{"formula": "Ta substituting for Al at the Σ3 (112)[1-10] symmetric tilt grain boundary in CsCl-type RhAl", "case": "one solute atom per 0.87 nm²", "xc": "RPBE", "remark": "not checked against measurements", "segregation energy from a substitutional site in bulk RhAl (negative if bound) (most stable site) [eV]": -0.61}